Computed values

We ran r2SCAN meta-GGA on AgRuF5 (C2/c) and found that its mean Bader charge (Ag) is 0.90 e, its mean Bader charge (Ru) is 2.18 e and its mean Bader charge (F) is -0.62 e.

We ran r2SCAN meta-GGA on ZnSnAsP (R3m) and found that its mean Bader charge (Zn) is 0.65 e, its mean Bader charge (Sn) is 0.84 e, its mean Bader charge (As) is -0.66 e and its mean Bader charge (P) is -0.83 e.

When CsKGeBr4 (I4mm) is calculated with r2SCAN+rVV10, the mean Bader charge (Cs) is 0.85 e, the mean Bader charge (K) is 0.88 e, the mean Bader charge (Ge) is 0.99 e and the mean Bader charge (Br) is -0.68 e.

When ScZr4N4 (I4/m) is calculated with r2SCAN meta-GGA, the mean Bader charge (Sc) is 1.47 e, the mean Bader charge (Zr) is 1.63 e and the mean Bader charge (N) is -2.00 e.

When BaCuPuSe3 (Cmcm) is calculated with r2SCAN+rVV10, the mean Bader charge (Ba) is 1.45 e, the mean Bader charge (Cu) is 0.30 e, the mean Bader charge (Pu) is 1.69 e and the mean Bader charge (Se) is -1.15 e.

When Ba5Ag2Au5 (C2/m) is calculated with r2SCAN meta-GGA, the mean Bader charge (Ba) is 1.27 e, the mean Bader charge (Ag) is -0.49 e and the mean Bader charge (Au) is -1.07 e.

When La3Pd3Zn8 (Immm) is calculated with r2SCAN meta-GGA, the mean Bader charge (La) is 1.45 e, the mean Bader charge (Pd) is -0.81 e and the mean Bader charge (Zn) is -0.24 e.

We ran r2SCAN meta-GGA on MgIr4Ge6 (I-42m) and found that its mean Bader charge (Mg) is 1.64 e, its mean Bader charge (Ir) is -1.06 e and its mean Bader charge (Ge) is 0.43 e.